Simulation summary

| formula | case | theory | remark | result |
|---|---|---|---|---|
| SiO$_{2}$(101) (α-cristobalite, 4.9 single silanols/nm²) | reaction O-AlMe2* + Me2NNH2 → O-AlMe(NHNMe2)* + CH4 (co-reactant's ligand exchange; following O-H* + AlMe3 → O-AlMe2* + CH4; the grafted Al is bonded to one O and one OH of the surface), cell area 1.63 nm² | r2SCAN+rVV10 | not checked against measurements; includes a rearrangement of the surface | adsorption energy prior to reaction (negative values indicate binding) -1.20 eV |
| bare rutile TiO2(110) | ligand transfer O* + MoF6 → O-MoF5* + F*, which hands F to a top Ti atom (originally bonded to 5 O), 1.15 nm² cell | rev-vdW-DF2//r2SCAN+rVV10 | not checked against measurements; its electronic state is in doubt; sensitive to the slab's thickness | pre-reaction adsorption energy, negative for a bound state -0.57 eV |
| β-Si$_{3}$N$_{4}$(0001) with 6.0 × 10¹⁴ NH$_{2}$/cm² and 6.0 × 10¹⁴ NH/cm² | etch step (*N)2(*NH)Si(OCH3) + HF(g) → (*N)2SiF(OCH3)···*NH2 (HF adding across the Si-N back bond (to *NH)), cell area 1.50 nm² | HSE06-D3(BJ)//r2SCAN+rVV10 with a CCSD(T) cluster correction | not checked against measurements | pre-reaction adsorption energy (negative = favorable) -0.76 eV |
| bare Ge(111)-(2×2) surface with adatoms | reaction Si3H8(g) → Si3H7* + H* (dissociative adsorption; Si3H7 goes to the Ge rest atom and H to the Ge adatom) at an adatom and the nearest rest atom (bare Ge and bare Ge), 1.66 nm² supercell | rev-vdW-DF2//r2SCAN+rVV10 | not checked against measurements | adsorption energy prior to reaction, negative for binding -0.46 eV; E$_{rxn}$ (product vs. separated reactants) -0.88 eV |
| H/4H-SiC(0001) at a coverage of one H on every surface Si site | etch step (*C)3Si• + CH3Cl(g) → (*C)3SiCl + CH3(g) (the dangling bond taking Cl from CH3Cl), cell area 0.98 nm² | HSE06-D3(BJ)//r2SCAN+rVV10 with a ωB97M-V cluster correction | not checked against measurements; on the hexagonally stacked one of this polytype's two terraces | pre-reaction adsorption energy (negative = favorable) -0.21 eV; relative energy of the separated products (separated reactants = 0) -1.33 eV; reaction energy ΔE$_{r}$ (free reactants to adsorbed products, desorption excluded) -1.43 eV; energy required to desorb the volatile reaction product 0.11 eV |
| hydroxylated β-Ga2O3(010), with 5.8 terminal OH and 5.8 bridging OH per nm² | reaction O-H* + Ga(NMe2)3 → O-Ga(NMe2)2* + HNMe2 (first ligand exchange), 1.37 nm² cell | rev-vdW-DF2//r2SCAN+rVV10 | not checked against measurements | adsorption energy prior to reaction, negative for binding -1.62 eV; energy of reaction from isolated reactants to isolated products, at the best site identified -1.80 eV |
| Si(111):H with one H per top Si | etch step (*Si)3SiI + I(g) → (*Si)2SiI2 + *Si• (I• breaking the Si-Si back bond), 1.15 nm² supercell | HSE06-D3(BJ)//r2SCAN+rVV10 with a CCSD(T) cluster correction | not checked against measurements; without the halogen atom's spin-orbit coupling | pre-reaction adsorption energy, negative for a bound state -0.32 eV |
| (2×1)-reconstructed Si$_{0.5}$Ge$_{0.5}$(100) surface with each dimer atom terminated by one hydrogen atom | etch step (*Ge)(*Si)(*SiH)GeH + H2O(g) → (*Si)(*SiH)GeH(OH) + *GeH (H2O breaking the Ge-Ge back bond), reacting Ge (pre-reaction bonds Ge–H 1.54, Ge–Si 2.40/2.46, Ge–Ge 2.44 Å), 2.44 Å bond broken, 1.22 nm² slab cell | RPBE//r2SCAN+rVV10 | not checked against measurements; one random arrangement of the alloy | pre-reaction adsorption energy (negative = favorable) 0.08 eV; energy of reaction (infinitely separated reactants to product) 1.21 eV |
| bare Ni(111) | reaction N2H4 → NH2* + NH2* (dissociative adsorption), 0.83 nm² cell | r2SCAN+rVV10 | not checked against measurements | adsorption energy prior to reaction, negative for binding -1.44 eV; E$_{rxn}$ (product vs. separated reactants) -3.08 eV |
| hydroxylated α-Al$_{2}$O$_{3}$ (0001) with a bridging OH density of 15.3 nm⁻² | reaction O-H* + SiMe2(OMe)2 → O-SiMe2(OMe)* + MeOH (first ligand exchange), cell area 1.37 nm² | r2SCAN+rVV10 | not checked against measurements | adsorption energy prior to reaction (negative values indicate binding) -0.82 eV; ΔE from infinitely separated reactants to infinitely separated products -0.12 eV; energy of reaction ΔE$_{r}$ at the most favourable site studied (reactants and products both separated) -0.24 eV; energy of reaction with all products still adsorbed, relative to the isolated reactants -0.84 eV; energy cost of releasing the product molecule from the surface into the gas phase 0.72 eV |
| GaN(10$\bar{1}$0) passivated with one NH$_{2}$ group per top-layer Ga and one H atom per top-layer N | reaction NH2* + MeOH → OMe* + NH3 (surface group's replacement), cell area 0.99 nm² | HSE06-D3(BJ)//r2SCAN+rVV10 | not checked against measurements | adsorption energy prior to reaction (negative values indicate binding) -0.65 eV; ΔE from infinitely separated reactants to infinitely separated products -0.41 eV; energy of reaction with all products still adsorbed, relative to the isolated reactants -0.64 eV; energy cost of releasing the product molecule from the surface into the gas phase 0.23 eV |
| surface-fluorinated monoclinic HfO$_{2}$($\bar{1}$11) (F coverage: 18.3 atoms/nm²) | ligand transfer F* + SiBr4 → Br* + SiFBr3, which hands Br to a top Hf atom (originally bonded to 5 F and 3 O), 1.31 nm² supercell | r2SCAN+rVV10 | not checked against measurements; the starting site has a lower form; the surface is metastable, as it has a lower form | pre-reaction adsorption energy, negative for a bound state -0.51 eV; energy of the adsorbed products relative to the separated reactants, before desorption 0.12 eV; reaction energy with the surface in its lowest-energy configuration found, separated reactants to separated products -0.08 eV |